Simulation summary

At the r²SCAN level, orthorhombic ScPtAl$_{2}$ [Cmcm] shows a total DOS at the Fermi energy calculated with SOC of 0.39 per eV per atom and a cohesive energy with SOC of 5.13 eV per atom.

According to r²SCAN, rhombohedral Y$_{4}$Ir$_{2}$Pd [R$\bar{3}$m] has a total DOS at the Fermi energy calculated with SOC of 0.50 per eV per atom.

At the r2SCAN+rVV10 level, rhombohedral TlAsTe$_{2}$ [R3m] shows a total DOS at the Fermi energy calculated with SOC of 0.005 per eV per atom.

At the r2SCAN+rVV10 level, tetragonal GaTh$_{5}$Se$_{4}$ [I4/m] shows a total DOS at the Fermi energy calculated with SOC of 0.58 per eV per atom.

At the r²SCAN level, monoclinic Ag$_{2}$Au$_{4}$Zn$_{5}$ [P2/m] shows a total DOS at the Fermi energy calculated with SOC of 0.25 per eV per atom.

According to r2SCAN+rVV10, orthorhombic CuTa$_{2}$Se$_{5}$ [Cmcm] has a total DOS at the Fermi energy calculated with SOC of 0.47 per eV per atom.

At the r²SCAN level, tetragonal Ca$_{2}$CuAu$_{7}$ [P$\bar{4}$m2] shows a total DOS at the Fermi energy calculated with SOC of 0.44 per eV per atom.

At the r2SCAN+rVV10 level, Tl2MnCr2Te6 [C2/m] shows a total DOS at the Fermi energy calculated with SOC of 0.37 per eV per atom.

According to r²SCAN, orthorhombic Mg$_{3}$Pt$_{5}$ [Pbam] has a total DOS at the Fermi energy calculated with SOC of 0.51 per eV per atom and a cohesive energy with SOC of 4.58 eV per atom.

At the r²SCAN level, tetragonal CaSn$_{2}$Ge [P4/mmm] shows a total DOS at the Fermi energy calculated with SOC of 0.29 per eV per atom.

According to r²SCAN, rhombohedral V$_{2}$Te$_{3}$ [R$\bar{3}$c] has a total DOS at the Fermi energy calculated with SOC of 0.71 per eV per atom.

At the r²SCAN level, tetragonal SrNiAuP [P4/nmm] shows a total DOS at the Fermi energy calculated with SOC of 0.50 per eV per atom.

According to r²SCAN, La2AuN [Cmcm, orthorhombic] has a total DOS at the Fermi energy calculated with SOC of 0.66 per eV per atom.

At the r²SCAN level, hexagonal LaIr$_{6}$Si$_{4}$ [P$\bar{6}$m2] shows a total DOS at the Fermi energy calculated with SOC of 0.30 per eV per atom and a cohesive energy with SOC of 6.39 eV per atom.

According to r²SCAN, tetragonal Mg$_{3}$Pd$_{4}$Sn [I4/mmm] has a total DOS at the Fermi energy calculated with SOC of 0.36 per eV per atom.

According to r²SCAN, tetragonal La$_{2}$IrPt$_{4}$Ga$_{3}$ [P$\bar{4}$m2] has a total DOS at the Fermi energy calculated with SOC of 0.70 per eV per atom.

According to r²SCAN, Ba5IrIn [C2/c] has a total DOS at the Fermi energy calculated with SOC of 0.75 per eV per atom.

According to r²SCAN, monoclinic NiPt [P2] has a total DOS at the Fermi energy calculated with SOC of 0.88 per eV per atom and a cohesive energy with SOC of 4.91 eV per atom.

According to r²SCAN, monoclinic YAu$_{6}$Al [C2/m] has a total DOS at the Fermi energy calculated with SOC of 0.29 per eV per atom.

According to r2SCAN+rVV10, tetragonal PrAuSb$_{2}$ [P4/nmm] has a total DOS at the Fermi energy calculated with SOC of 0.28 per eV per atom.

At the r²SCAN level, Ta3MoZn8 [P3m1] shows a total DOS at the Fermi energy calculated with SOC of 0.38 per eV per atom.

According to r²SCAN, Ba2PdAu4Sn3 [P-4m2] has a total DOS at the Fermi energy calculated with SOC of 0.48 per eV per atom.

According to r2SCAN+U, rhombohedral Zn$_{2}$Ni$_{3}$SbO$_{8}$ [R$\bar{3}$m] has a total DOS at the Fermi energy calculated with SOC of 0.18 per eV per atom.

According to r²SCAN, tetragonal Hf$_{4}$CoSi [P4/mcc] has a total DOS at the Fermi energy calculated with SOC of 1.03 per eV per atom and a cohesive energy with SOC of 6.02 eV per atom.

According to r2SCAN+rVV10, tetragonal Ba$_{7}$InSb$_{2}$O$_{2}$ [I4/mmm] has a total DOS at the Fermi energy calculated with SOC of 0.12 per eV per atom.

At the r²SCAN level, tetragonal Sr$_{2}$Au$_{7}$Bi [P$\bar{4}$m2] shows a total DOS at the Fermi energy calculated with SOC of 0.32 per eV per atom.

According to r²SCAN, SrPuGe [P4/nmm] has a total DOS at the Fermi energy calculated with SOC of 1.06 per eV per atom.

At the r²SCAN level, tetragonal HfMn$_{2}$Si$_{2}$ [I4/mmm] shows a total DOS at the Fermi energy calculated with SOC of 0.37 per eV per atom and a cohesive energy with SOC of 4.91 eV per atom.

At the r²SCAN level, Pt9In2Sn [P4/mmm] shows a total DOS at the Fermi energy calculated with SOC of 0.47 per eV per atom.

According to r²SCAN, monoclinic LiPa$_{8}$S$_{17}$ [C2/m] has a total DOS at the Fermi energy calculated with SOC of 0.69 per eV per atom.

According to r²SCAN, tetragonal LaSc$_{2}$Pt$_{2}$ [I4/mmm] has a total DOS at the Fermi energy calculated with SOC of 1.49 per eV per atom and a cohesive energy with SOC of 5.53 eV per atom.

According to r²SCAN, rhombohedral LiCa$_{3}$PtO$_{6}$ [R$\bar{3}$c] has a total DOS at the Fermi energy calculated with SOC of 0.38 per eV per atom and a cohesive energy with SOC of 5.04 eV per atom.